Computed values

crystal, symmetry, case, functional, QTAIM atomic charge of O in the ground state [e], Bader charge difference Δq of O (defective minus pristine crystal) [e]
alpha-quartz SiO2, P3221, "interstitial H, charge -1, atom: O with 2 Si at 1.58 to 1.75 Å, 3.3 Å from the defect", r²SCAN, -1.60, 0.02